monoclinic C$_{5}$GeSi$_{4}$Sn$_{2}$ (space group Pm, no. 6), neutral interstitial Li ($\mathrm{Li_{i}}$), relative to the pure elements, supercell of 24 atoms by PBEsol → E$_{f}$ -0.24 eV
trigonal HfPtSe$_{2}$Te$_{2}$ (space group P3m1, no. 156), neutral Pt vacancy defect (VPt), relative to the pure elements, supercell of 24 atoms by optB88-vdW (remark: doubtful: it includes the strain energy of another functional's geometry) → E$_{f}$ 3.04 eV